## Ge2STe in R3m, (0001) in-plane biaxial strain of +1%, no out-of-plane cell relaxation
rev-vdW-DF2 results
mean distance to the nearest neighbour: 2.710 Å
shortest distance from Ge to its first shell of neighbours: 2.609 Å
longest distance from Ge to its first shell of neighbours: 3.026 Å

## Ag2Na in Fd-3m, (001) in-plane biaxial strain of +1.5%, no out-of-plane cell relaxation
PBEsol results
mean distance to the nearest neighbour: 2.953 Å
shortest distance from Na to its first shell of neighbours: 3.264 Å
longest distance from Na to its first shell of neighbours: 3.434 Å

## hexagonal B2Ta, -3.6% [11-20] uniaxial strain, lateral dimensions fixed
PBEsol results
mean distance to the nearest neighbour: 1.952 Å
shortest distance from Ta to its first shell of neighbours: 2.388 Å
longest distance from Ta to its first shell of neighbours: 2.424 Å

## Au2PdSn in P-6m2
PBEsol results
remark: doubtful
mean distance to the nearest neighbour: 2.723 Å
lattice constant a: 4.121 Å
lattice constant c: 5.507 Å

## L12 Ag3Mg, (001) in-plane biaxial strain of -2.4%, no out-of-plane cell relaxation
PBEsol results
mean distance to the nearest neighbour: 2.815 Å
shortest distance from Ag to its first shell of neighbours: 2.815 Å
longest distance from Ag to its first shell of neighbours: 2.850 Å

## OZn in F-43m, (001) in-plane biaxial strain of +2.4%, no out-of-plane cell relaxation
PBEsol results
mean distance to the nearest neighbour: 2.006 Å
shortest distance from Zn to its first shell of neighbours: 2.006 Å
longest distance from Zn to its first shell of neighbours: 2.006 Å

## gamma-AlTi in P4/mmm, +2% [110] uniaxial strain, lateral dimensions fixed
PBEsol results
mean distance to the nearest neighbour: 2.822 Å
shortest distance from Al to its first shell of neighbours: 2.822 Å
longest distance from Al to its first shell of neighbours: 2.854 Å

## ScN in Fm-3m, on the lattice of LuN
PBEsol results
mean distance to the nearest neighbour: 2.355 Å
mean distance from the Sc site to its 6 nearest neighbours: 2.355 Å

## IrSn in P63/mmc, in the AuSn lattice
PBEsol results
mean distance to the nearest neighbour: 2.814 Å
mean distance from the Ir site to its 8 nearest neighbours: 2.837 Å

## BrTl in Fm-3m, in the TlCl lattice
PBEsol results
mean distance to the nearest neighbour: 3.160 Å
mean distance from the Br site to its 6 nearest neighbours: 3.160 Å

## face-centered cubic Pt, -2.4% [110] uniaxial strain, lateral dimensions fixed
PBEsol results
mean distance to the nearest neighbour: 2.704 Å
shortest distance from Pt to its first shell of neighbours: 2.704 Å
longest distance from Pt to its first shell of neighbours: 2.770 Å

## RuTe2 in Pnnm, in the FeTe2 lattice
PBEsol results
mean distance to the nearest neighbour: 2.533 Å
mean distance from the Ru site to its 6 nearest neighbours: 2.550 Å